First-principles data

With PET-MAD-S 1.6+D3(BJ) (machine-learned potential), we obtain for Mo<sub>4</sub>S<sub>3</sub>Se<sub>5</sub> [P3m1, trigonal] (P3m1-type order, 15% pairs of dissimilar atoms) a heat of formation of -0.86 eV per atom.